First-principles data

At the r2SCAN+rVV10 level, K3Pu2ZrS6 (C2/m) shows a ρ × λ (worst axis) of 391 ×10⁻¹⁶ Ω m² and a spin polarisation of the current of 100 %.

According to r2SCAN, Pd6Zn2Bi (C2/m) has a ρ × λ (worst axis) of 17.3 ×10⁻¹⁶ Ω m².

According to r2SCAN, Ga2AuAg2 (C2/c) has a ρ × λ (worst axis) of 20.8 ×10⁻¹⁶ Ω m².

At the r2SCAN level, Co3ZnAl2 (P4/mmm) shows a ρ × λ (worst axis) of 22.9 ×10⁻¹⁶ Ω m².

At the r2SCAN level, Zn4Cu8Sc (I4/mmm) shows a ρ × λ (worst axis) of 12.7 ×10⁻¹⁶ Ω m².

According to r2SCAN, Cu2Y4S (C2/m) has a ρ × λ (worst axis) of 58.1 ×10⁻¹⁶ Ω m².

At the r2SCAN level, SnPd2SrSb (P4/nmm) shows a ρ × λ (worst axis) of 17.7 ×10⁻¹⁶ Ω m².

At the r2SCAN level, Sc4CO (Imma) shows a ρ × λ (worst axis) of 18.6 ×10⁻¹⁶ Ω m².

According to r2SCAN, RhYbGe (Pnma) has a ρ × λ (worst axis) of 26.4 ×10⁻¹⁶ Ω m².

At the r2SCAN level, Ga4Co2La3 (C2/m) shows a ρ × λ (worst axis) of 37.1 ×10⁻¹⁶ Ω m².

According to r2SCAN+rVV10, La2AuSe (Cmcm) has a ρ × λ (worst axis) of 93.6 ×10⁻¹⁶ Ω m².

According to r2SCAN, In4SnBi (Pmmn) has a ρ × λ (worst axis) of 14.5 ×10⁻¹⁶ Ω m².

At the r2SCAN level, BiGa3 (P4mm) shows a ρ × λ (worst axis) of 14.1 ×10⁻¹⁶ Ω m².

At the r2SCAN level, SrAu4Sn6 (I-42m) shows a ρ × λ (worst axis) of 61.4 ×10⁻¹⁶ Ω m².

At the r2SCAN level, Ga3Ir2Sr4 (C2/m) shows a ρ × λ (worst axis) of 42.4 ×10⁻¹⁶ Ω m².

According to r2SCAN, AlIn4Mg5 (P4/mmm) has a ρ × λ (worst axis) of 8.88 ×10⁻¹⁶ Ω m².

At the r2SCAN level, CoFeCaAs2 (I-4m2) shows a ρ × λ (worst axis) of 27.3 ×10⁻¹⁶ Ω m².

At the r2SCAN level, Ca2Zn3GaAl4 (P-4m2) shows a ρ × λ (worst axis) of 21.5 ×10⁻¹⁶ Ω m².

At the r2SCAN level, PdFe2V (P4/mmm) shows a ρ × λ (worst axis) of 12.6 ×10⁻¹⁶ Ω m² and a spin polarisation of the current of -44 %.

At the r2SCAN level, GaInLa6 (P4/mmm) shows a ρ × λ (worst axis) of 14.9 ×10⁻¹⁶ Ω m² and a spin polarisation of the current of 0.0 %.

At the r2SCAN+rVV10 level, CuY8Te4Se3 (R-3m) shows a ρ × λ (worst axis) of 35.6 ×10⁻¹⁶ Ω m².

According to r2SCAN, In2RuLa8 (C2/m) has a ρ × λ (worst axis) of 32.4 ×10⁻¹⁶ Ω m².

According to r2SCAN+rVV10, Ge2SbTe4 (C2/m) has a ρ × λ (worst axis) of 36.2 ×10⁻¹⁶ Ω m².

At the r2SCAN level, Zn2CuF8 (C2/m) shows a ρ × λ (worst axis) of 643 ×10⁻¹⁶ Ω m² and a spin polarisation of the current of 100 %.